tetragonal Hf-Ta-Pt compound Hf2TaPt9 (P4/mmm, tetragonal)
functional: r2SCAN meta-GGA
reflectance (450 nm): 58 %
reflectance (550 nm): 52 %
reflectance (633 nm): 55 %
reflectance (650 nm): 55 %

Cu8Si (I4/mmm)
functional: r2SCAN meta-GGA
reflectance (450 nm): 52 %
reflectance (550 nm): 67 %
reflectance (633 nm): 82 %
reflectance (650 nm): 84 %

tetragonal Mn-Ni-Al compound Mn2Ni9Al (P4/mmm, tetragonal)
functional: r2SCAN meta-GGA
reflectance (450 nm): 59 %
reflectance (550 nm): 63 %
reflectance (633 nm): 61 %
reflectance (650 nm): 60 %

rhombohedral Mg-Ag-Au-In compound Mg2AgAu4In (R-3m, rhombohedral)
functional: r2SCAN meta-GGA
reflectance (450 nm): 82 %
reflectance (550 nm): 83 %
reflectance (633 nm): 78 %
reflectance (650 nm): 77 %